DFT results

InGa2BAs4 (Pm) | MACE-MPA-0 (machine-learned potential) | arithmetic mean of the Voigt and Reuss shear moduli 30.10 GPa | aggregate Young's modulus Y (VRH) 78.44 GPa | ν_VRH 0.303 | Vickers hardness predicted by an empirical model 4.546 GPa | longitudinal sound velocity vl (polycrystalline) 4.535 km s⁻¹ | S-wave velocity of the polycrystalline material 2.412 km s⁻¹
AlIn2B2As5 (Cm) | PET-MAD-S 1.6 (machine-learned potential) | arithmetic mean of the Voigt and Reuss shear moduli 47.23 GPa | aggregate Young's modulus Y (VRH) 118.0 GPa | largest normal-mode wavenumber at the simulation cell's Brillouin-zone center 587.1 cm⁻¹ | ΔH_mix relative to Al3B2As5 (Imm2) and In3B2As5 (Imm2) -0.349 meV per atom | ν_VRH 0.249 | Vickers hardness predicted by an empirical model 7.132 GPa
Cu2In4SbPS4 (C222) | PET-OMat-S (machine-learned potential) | arithmetic mean of the Voigt and Reuss shear moduli 22.55 GPa | aggregate Young's modulus Y (VRH) 59.60 GPa | ν_VRH 0.322 | longitudinal sound velocity vl (polycrystalline) 4.199 km s⁻¹ | S-wave velocity of the polycrystalline material 2.153 km s⁻¹ | Debye characteristic temperature from elastic data 246.6 K
Cd3ZnS3Te (P3m1) | PET-OMat-S (machine-learned potential) | arithmetic mean of the Voigt and Reuss shear moduli 15.81 GPa | aggregate Young's modulus Y (VRH) 42.74 GPa | second-order elastic constant C11 65.19 GPa | second-order elastic constant C12 36.67 GPa | second-order elastic constant C13 35.49 GPa | second-order elastic constant C33 90.75 GPa
ordered AlP0.25As0.75 (I-42m) | GFN1-xTB (tight binding) | arithmetic mean of the Voigt and Reuss shear moduli 30.70 GPa | aggregate Young's modulus Y (VRH) 80.10 GPa | second-order elastic constant C11 94.58 GPa | second-order elastic constant C12 55.12 GPa | second-order elastic constant C13 55.43 GPa | second-order elastic constant C33 93.58 GPa
CdAl5 (P-1) | MACE-MPA-0 (machine-learned potential) (remark: doubtful) | arithmetic mean of the Voigt and Reuss shear moduli 14.90 GPa | aggregate Young's modulus Y (VRH) 41.72 GPa | ν_VRH 0.400 | longitudinal sound velocity vl (polycrystalline) 4.792 km s⁻¹ | S-wave velocity of the polycrystalline material 1.959 km s⁻¹ | Debye characteristic temperature from elastic data 253.7 K
CaGa2Si2 (P-3m1) | PET-OMat-S (machine-learned potential) | arithmetic mean of the Voigt and Reuss shear moduli 24.86 GPa | aggregate Young's modulus Y (VRH) 64.38 GPa | second-order elastic constant C11 96.16 GPa | second-order elastic constant C12 28.57 GPa | second-order elastic constant C13 36.44 GPa | second-order elastic constant C33 76.45 GPa
SrCa2As2P (Amm2) | PET-OMAD-S (machine-learned potential) | arithmetic mean of the Voigt and Reuss shear moduli 27.22 GPa | aggregate Young's modulus Y (VRH) 68.67 GPa | largest normal-mode wavenumber at the simulation cell's Brillouin-zone center 358.3 cm⁻¹ | ΔH_mix relative to Ca3As2P (P-62m) and Sr3As2P (P-62m) 10.59 meV per atom | ν_VRH 0.262 | longitudinal sound velocity vl (polycrystalline) 4.786 km s⁻¹
CaPd2PGe (I4mm) | MACE-MPA-0 (machine-learned potential) | arithmetic mean of the Voigt and Reuss shear moduli 29.82 GPa | aggregate Young's modulus Y (VRH) 80.41 GPa | second-order elastic constant C11 134.2 GPa | second-order elastic constant C12 45.48 GPa | second-order elastic constant C13 77.40 GPa | second-order elastic constant C33 132.9 GPa
Sr3STe2 (P-3m1) | PET-OMAD-S (machine-learned potential) | arithmetic mean of the Voigt and Reuss shear moduli 24.60 GPa | aggregate Young's modulus Y (VRH) 61.10 GPa | second-order elastic constant C11 67.93 GPa | second-order elastic constant C12 21.18 GPa | second-order elastic constant C13 27.76 GPa | second-order elastic constant C33 66.25 GPa
RbBeAs (P-6m2) | PET-OMAD-S (machine-learned potential) | arithmetic mean of the Voigt and Reuss shear moduli 31.51 GPa | aggregate Young's modulus Y (VRH) 74.98 GPa | second-order elastic constant C11 107.2 GPa | second-order elastic constant C12 17.60 GPa | second-order elastic constant C13 13.85 GPa | second-order elastic constant C33 66.94 GPa
Pb3S2Se (I4/mmm) | DFT (PBEsol) | arithmetic mean of the Voigt and Reuss shear moduli 31.70 GPa | aggregate Young's modulus Y (VRH) 80.37 GPa | second-order elastic constant C11 98.45 GPa | second-order elastic constant C12 60.14 GPa | second-order elastic constant C13 14.32 GPa
Ca2Zn2S3Se (Pm) | PET-OMat-S (machine-learned potential) | arithmetic mean of the Voigt and Reuss shear moduli 14.74 GPa | aggregate Young's modulus Y (VRH) 40.01 GPa | ν_VRH 0.357 | longitudinal sound velocity vl (polycrystalline) 4.562 km s⁻¹ | S-wave velocity of the polycrystalline material 2.151 km s⁻¹ | Debye characteristic temperature from elastic data 246.0 K
In4SbPBi2 (I-4) | PET-MAD-S 1.6+D3(BJ) (machine-learned potential) | arithmetic mean of the Voigt and Reuss shear moduli 21.14 GPa | aggregate Young's modulus Y (VRH) 54.86 GPa | largest normal-mode wavenumber at the simulation cell's Brillouin-zone center 293.3 cm⁻¹ | ΔH_mix relative to In2SbBi (I-42d) and In2PBi (I-42d) 7.475 meV per atom | ν_VRH 0.297 | longitudinal sound velocity vl (polycrystalline) 3.379 km s⁻¹
Ag5Sn (R32) | MACE-MPA-0 (machine-learned potential) | arithmetic mean of the Voigt and Reuss shear moduli 19.02 GPa | aggregate Young's modulus Y (VRH) 51.94 GPa | second-order elastic constant C11 91.39 GPa | second-order elastic constant C12 59.23 GPa | second-order elastic constant C13 45.00 GPa | second-order elastic constant C33 98.70 GPa
NbCuNi6 (Cmmm) | SevenNet-l3i5 (machine-learned potential) | arithmetic mean of the Voigt and Reuss shear moduli 63.99 GPa | aggregate Young's modulus Y (VRH) 173.8 GPa | largest normal-mode wavenumber at the simulation cell's Brillouin-zone center 288.6 cm⁻¹ | ΔH_mix relative to NbNi3 (I4/mmm) and CuNi3 (I4/mmm) -13.29 meV per atom | ν_VRH 0.358 | longitudinal sound velocity vl (polycrystalline) 5.659 km s⁻¹
CaGeAs2O8 (C2/m) | MACE-MPA-0 (machine-learned potential) | arithmetic mean of the Voigt and Reuss shear moduli 46.46 GPa | aggregate Young's modulus Y (VRH) 112.9 GPa | ν_VRH 0.215 | longitudinal sound velocity vl (polycrystalline) 5.596 km s⁻¹ | S-wave velocity of the polycrystalline material 3.371 km s⁻¹ | Debye characteristic temperature from elastic data 469.4 K
Ga2Se5 (I4/m) | DFT (PBEsol) | arithmetic mean of the Voigt and Reuss shear moduli 23.38 GPa | aggregate Young's modulus Y (VRH) 53.64 GPa | second-order elastic constant C11 56.86 GPa | second-order elastic constant C12 -6.46 GPa | second-order elastic constant C13 12.85 GPa | second-order elastic constant C33 92.04 GPa
CsRb2LuI6 (R3) | PET-MAD-S 1.6+D3(BJ) (machine-learned potential) | arithmetic mean of the Voigt and Reuss shear moduli 2.69 GPa | aggregate Young's modulus Y (VRH) 7.41 GPa | second-order elastic constant C11 17.48 GPa | second-order elastic constant C12 11.09 GPa | second-order elastic constant C13 8.82 GPa | second-order elastic constant C33 8.84 GPa
CaCdO2 (P3121) | MACE-MPA-0 (machine-learned potential) | arithmetic mean of the Voigt and Reuss shear moduli 22.05 GPa | aggregate Young's modulus Y (VRH) 60.74 GPa | second-order elastic constant C11 123.2 GPa | second-order elastic constant C12 82.21 GPa | second-order elastic constant C13 54.18 GPa | second-order elastic constant C33 120.7 GPa
CaSeO4 (I-4) | DFT (PBEsol) | arithmetic mean of the Voigt and Reuss shear moduli 1.70 GPa | aggregate Young's modulus Y (VRH) 4.61 GPa | ν_VRH 0.356 | longitudinal sound velocity vl (polycrystalline) 1.947 km s⁻¹ | S-wave velocity of the polycrystalline material 0.921 km s⁻¹ | Debye characteristic temperature from elastic data 105.2 K
Rb4Pd2As3P (Pm) | DFT (PBEsol) | arithmetic mean of the Voigt and Reuss shear moduli 11.43 GPa | aggregate Young's modulus Y (VRH) 29.12 GPa | largest normal-mode wavenumber at the simulation cell's Brillouin-zone center 386.6 cm⁻¹ | ΔH_mix relative to Rb2PdP2 (Cmcm) and Rb2PdAs2 (Cmcm) 2.479 meV per atom | ν_VRH 0.275 | longitudinal sound velocity vl (polycrystalline) 2.835 km s⁻¹
CsRbSe (F-43m) | DFT (PBEsol) | arithmetic mean of the Voigt and Reuss shear moduli 5.77 GPa | aggregate Young's modulus Y (VRH) 15.28 GPa | second-order elastic constant C11 24.56 GPa | second-order elastic constant C12 9.41 GPa | second-order elastic constant C44 4.81 GPa
Ta3Mo2 (R-3m) | PET-OMat-S (machine-learned potential) | arithmetic mean of the Voigt and Reuss shear moduli 69.31 GPa | aggregate Young's modulus Y (VRH) 188.0 GPa | second-order elastic constant C11 303.9 GPa | second-order elastic constant C12 175.4 GPa | second-order elastic constant C13 177.3 GPa | second-order elastic constant C33 292.3 GPa
TiSi6C7 (R3m) | PET-OMAD-S (machine-learned potential) | arithmetic mean of the Voigt and Reuss shear moduli 122.1 GPa | aggregate Young's modulus Y (VRH) 304.8 GPa | second-order elastic constant C11 424.1 GPa | second-order elastic constant C12 109.0 GPa | second-order elastic constant C13 69.84 GPa | second-order elastic constant C33 473.6 GPa
ScSI (R-3m) | PET-OMAD-S+D3(BJ) (machine-learned potential) | arithmetic mean of the Voigt and Reuss shear moduli 13.43 GPa | aggregate Young's modulus Y (VRH) 35.85 GPa | second-order elastic constant C11 60.00 GPa | second-order elastic constant C12 40.41 GPa | second-order elastic constant C13 21.59 GPa | second-order elastic constant C33 47.73 GPa
Sr6SnGeO2 (Fm-3m) | DFT-LDA | arithmetic mean of the Voigt and Reuss shear moduli 42.77 GPa | aggregate Young's modulus Y (VRH) 102.0 GPa | largest normal-mode wavenumber at the simulation cell's Brillouin-zone center 357.1 cm⁻¹ | ν_VRH 0.193 | longitudinal sound velocity vl (polycrystalline) 4.726 km s⁻¹ | S-wave velocity of the polycrystalline material 2.916 km s⁻¹
Li2PbF6 (P-31m) | DFT (PBEsol) | arithmetic mean of the Voigt and Reuss shear moduli 32.38 GPa | aggregate Young's modulus Y (VRH) 81.54 GPa | second-order elastic constant C11 90.26 GPa | second-order elastic constant C12 30.95 GPa | second-order elastic constant C13 42.30 GPa
LaFeCo2 (R-3m) | SevenNet-0 (machine-learned potential) | arithmetic mean of the Voigt and Reuss shear moduli 24.52 GPa | aggregate Young's modulus Y (VRH) 66.11 GPa | second-order elastic constant C11 153.6 GPa | second-order elastic constant C12 70.41 GPa | second-order elastic constant C13 33.33 GPa | second-order elastic constant C33 99.90 GPa
Mg2Mn5Se2Te5 (R3m) | SevenNet-0 (machine-learned potential) (remark: not the ground state) | arithmetic mean of the Voigt and Reuss shear moduli 9.92 GPa | aggregate Young's modulus Y (VRH) 27.58 GPa | second-order elastic constant C11 60.99 GPa | second-order elastic constant C12 34.48 GPa | second-order elastic constant C13 31.46 GPa | second-order elastic constant C33 61.15 GPa
RbCdYCl6 (P312) | DFT (PBEsol) | arithmetic mean of the Voigt and Reuss shear moduli 5.67 GPa | aggregate Young's modulus Y (VRH) 15.05 GPa | second-order elastic constant C11 30.52 GPa | second-order elastic constant C12 16.27 GPa | second-order elastic constant C13 10.54 GPa | second-order elastic constant C33 13.02 GPa
YGe2TaO8 (I-4) | PET-MAD-S 1.6 (machine-learned potential) | arithmetic mean of the Voigt and Reuss shear moduli 90.19 GPa | aggregate Young's modulus Y (VRH) 237.1 GPa | second-order elastic constant C11 394.8 GPa | second-order elastic constant C12 169.7 GPa | second-order elastic constant C13 132.0 GPa | second-order elastic constant C33 289.8 GPa